DFT results

| compound | case | method | density of states N(E) averaged over approximately E$_F$ ± 0.2 eV [states/eV per atom] |
|---|---|---|---|
| triclinic RhBi$_2$(010) surface | 12.8 Å film | HSE06 hybrid DFT | 0.307 |